At the r2SCAN+rVV10 level, HfZrSnO5 [P21/c, no. 14] shows a density of 7.49 g/cm³, a ΔE vs. competing phases of 26 meV/atom and a cohesion energy of 7.01 eV per atom.
According to r2SCAN+rVV10, palladium monocarbide [P1, no. 1] has a density of 8.16 g/cm³, a ΔE vs. competing phases of 65 meV/atom, a cohesion energy of 6.01 eV per atom and a DOS at the Fermi level of 0.67 per eV per atom.
At the r2SCAN+rVV10 level, CoC [P-3m1] shows a density of 6.18 g/cm³, a ΔE vs. competing phases of 49 meV/atom, a cohesion energy of 6.30 eV per atom and a DOS at the Fermi level of 0.35 per eV per atom.
At the HSEsol level, BaAuAs [P63/mmc, no. 194] shows a density of 8.53 g/cm³ and a ΔE vs. competing phases of -168 meV/atom.
At the r²SCAN level, Mn4Zn [I4/m, no. 87] shows a density of 6.53 g/cm³, a cohesion energy of 2.93 eV per atom and a DOS at the Fermi level of 0.475 per eV per atom.
At the r²SCAN level, YIn3O6 [P1, no. 1] shows a density of 6.48 g/cm³, a ΔE vs. competing phases of 19 meV/atom and a cohesion energy of 5.17 eV per atom.
At the r2SCAN+rVV10 level, YBiSnO6 [I4mm] shows a density of 7.92 g/cm³, a ΔE vs. competing phases of 221 meV/atom, a cohesion energy of 5.01 eV per atom and a DOS at the Fermi level of 0.10 per eV per atom.
According to r2SCAN+rVV10, Sr5Bi6NiO12Br6 [Amm2, no. 38] has a density of 6.62 g/cm³, a ΔE vs. competing phases of 31 meV/atom and a cohesion energy of 4.43 eV per atom.
According to r²SCAN, CuSnCl3 [R3c] has a density of 3.60 g/cm³, a ΔE vs. competing phases of 52 meV/atom and a cohesion energy of 3.07 eV per atom.
At the r²SCAN level, Ba5CuC2O2 [C2/m, no. 12] shows a density of 5.04 g/cm³, a ΔE vs. competing phases of 85 meV/atom, a cohesion energy of 4.57 eV per atom and a DOS at the Fermi level of 0.33 per eV per atom.
At the r2SCAN+rVV10 level, CsRb2TlAt4 [P4/mmm] shows a density of 6.30 g/cm³ and a ΔE vs. competing phases of 12 meV/atom.
According to r²SCAN, AlSi3 [I-42d, no. 122] has a density of 2.13 g/cm³, a ΔE vs. competing phases of 239 meV/atom, a cohesion energy of 4.16 eV per atom and a DOS at the Fermi level of 0.52 per eV per atom.
According to r2SCAN+U, YMnF6 [C2/c, no. 15] has a density of 4.08 g/cm³.
According to r²SCAN, LuAl3O6 [P21/c, no. 14] (no spin) has a density of 6.16 g/cm³ and a cohesion energy of 6.65 eV per atom.
At the r²SCAN level, InSbO4 [P-421m] (no spin) shows a density of 6.81 g/cm³ and a cohesion energy of 4.43 eV per atom. Experiment gives InSbO4 (monoclinic) a density of 6.89 g/cm³.
At the r2SCAN+rVV10 level, Au2WSiTe5 [P-1, no. 2] shows a density of 8.43 g/cm³, a ΔE vs. competing phases of 96 meV/atom, a cohesion energy of 3.73 eV per atom and a DOS at the Fermi level of 0.19 per eV per atom.